DFT results

With r2SCAN+SOC, we obtain for the Zr-Ag-Au-Zn compound Zr2AgAuZn2 (space group Amm2, orthorhombic) (remark: doubtful: it includes the strain energy of another functional's geometry) an alloy formation enthalpy from the P-6m2 parent compounds ZrAgZn and ZrAuZn of -2.592 meV per atom.